Simulation summary

Formula, Space group, Case, Method, Remark, Result
the gas-phase ion-pair formation e⁻ + TeF5 → TeF4⁺ + F⁻ + e⁻, -, -, B2GP-PLYP-D3(BJ)//ωB97X-D3(BJ), not checked against measurements, 0 K thermochemical threshold energy 10.52 eV
the gas-phase reaction B(iPr)Cl2 → BHCl2 + propene, -, -, PBE0-D3(BJ), not checked against measurements, "reaction enthalpy change, ΔH_rxn (298 K) 140.7 kJ/mol; reaction entropy at a temperature of 298 K and a pressure of 1 bar 160 J/(mol K)"
short-circuited Mo(110)/Hf0.5Zr0.5O2(001)/Mo(110) capacitor with a polar Pca2_1 film, -, "8 cation planes thick, ordered alloy, bcc Mo strained to fit the film, abrupt single-domain model, polarization counted from cubic fluorite, with 1/2 O removed and 1/2 N added for each outermost cation at its top interface, polarized away from the top interface", PBEsol on r2SCAN+rVV10 geometries, not checked against measurements, normal component of the electric field within the film (negative if directed against the polarisation) -0.5 MV/cm
monoclinic As2Se3, P21/c, "N on Se's site, on the 4e site with 2 As neighbours at a mean 2.41 Å", DD-RSH-CAM, this method missed its lab check, most positive stable charge state 1 e; lowest stable charge state q -1 e
one chromium atom on an unsupported 1H-WSe2 monolayer with a pair of selenium vacancies stacked directly above one another in the two faces, -, "as adsorbed, periodic sheet model with 79 atoms", HSE06+rVV10 on r2SCAN+rVV10 geometries, -, highest occupied eigenvalue aligned to the electrostatic vacuum potential on the atom's side -4.83 eV; LUMO energy relative to the vacuum level on the atom's side -3.71 eV
amorphous In-Ga-Zn oxide (In:Ga:Zn = 4:2:3), -, "Ga atom (bonded to 4 O; 3.18 Å from the defect) at an O vacancy holding two H (charge 0; as two H on metals; the missing O was bonded to 3 In and 1 Zn; nearest metals Zn at 2.1 Å, In at 2.2 Å, In at 2.3 Å, In at 2.5 Å and Zn at 3.1 Å)", LAK on r2SCAN geometries, "such values missed their lab check; a learned potential made the glass; the sign means little, as η is near 1", C_Q (e²qQ/h) of ⁷¹Ga -15.4 MHz
cubic Y2O3, Ia-3, N on O's site, r2SCAN with HSE06 band edges, the host's gap may be too narrow; this method missed its lab check, triple donor level (3+/2+) above E_v 1.12 eV; triple donor level (3+/2+) below E_c 4.53 eV; transition level (2+/0) above E_v 1.60 eV; transition level (2+/0) below E_c 4.05 eV; acceptor level (0/-) above E_v 2.46 eV; acceptor level (0/-) below E_c 3.20 eV
gas-phase dissociative electron attachment e⁻ + SiCl2(SMe) → SiCl2 + SMe⁻, -, -, CCSD(T)//ωB97X-D3(BJ), not checked against measurements, 0 K thermochemical threshold energy 0.08 eV
ferromagnetic Co(0001) with one Co atom at a depth of 4.0 Å replaced by Zn, -, -, RPBE on rescaled rev-vdW-DF2 geometries, the same calculation in rev-vdW-DF2 missed its lab check on pure metals, "E_sub (Zn from Zn(s), Co to FM Co(s)) 0.21 eV"
"HfO2(-111) (monoclinic, hydroxylated, 2.3 terminal OH nm⁻² + 2.3 bridging OH nm⁻²)", -, "surface Hf atom (bonded to 6 O and H; 1.6 Å below the adsorbate-free surface's top heavy atom) beside the adsorbed product of the step O-Hf(NEtMe)3* → O-HfH(NEtMe)2* + MeN=CHMe (earlier: Hf(NEtMe)4 binds at O-H and loses NEtMe as HNEtMe), adsorbate coverage of 0.76 per nm²", r2SCAN ΔSCF on r2SCAN+rVV10 geometries, "its lab check passed, but had no case like this; its calibration, in a metal, may not carry over; the product may have lower forms; less sure for a transition metal in a compound", "E_B(Hf 4f7/2) (adsorbate-free surface E_vac = 0, calibrated to one experimental line) 21.29 eV"
ruthenium monoaluminide, Pm-3m, "Ru-site Sc at the (110) generalized stacking fault, at the energy maximum along the [001] slip path,", PBEsol on r2SCAN geometries, "not checked against measurements; the reference site may not be converged; the straight path's top, though a path that relaxes sideways is lower", "E_seg at the site nearest the fault plane, negative for binding -0.695 eV"
"EtOH adsorbed on Si(111), with one H on each top Si atom", -, "coverage 0.87 × 10¹⁴ cm⁻², molecular state", RPBE-D3//r2SCAN+rVV10, not checked against measurements, adsorption energy E_ads (negative = exothermic) -0.21 eV
titanium disilicide, Cmcm, titanium vacancy defect, RPBE + transition-state theory with r2SCAN vibrations, the same calculation in r2SCAN missed its lab check on diffusion in compounds; a lower path may exist, log10 of the defect diffusion coefficient along the a axis in cm²/s at 300 °C -31.9
gas-phase dissociative electron attachment e⁻ + AlEtCl2 → AlEtCl⁻ + Cl, -, -, r2SCAN-D4//ωB97X-D3(BJ), not checked against measurements, 0 K thermochemical threshold energy 3.67 eV
gaseous Hf(NMe2)2(OH), -, name: bis(dimethylamido)(hydroxo)hafnium, ωB97X-D3(BJ), -, distance between the central Hf atom and a coordinating N atom 2.034 Å; Hf–O interatomic distance 1.946 Å; N–Hf–N valence angle 122 °; smallest angle between Hf–N and Hf–O bonds at the same Hf atom 116 °; maximum N-Hf-O angle 123 °
the reaction W(CH3)2* + H* → W(CH3)* + CH4* on tetragonal WSi2(112), -, -, non-spin-polarized r2SCAN+rVV10//rev-vdW-DF2, the same calculation in rev-vdW-DF2 missed its lab check; these minima needn't be the lowest, forward barrier height from the neighboring reactant-side minimum to the saddle point 0.113 eV; barrier of the reverse reaction from the nearest minimum on the product side of the transition state 0.906 eV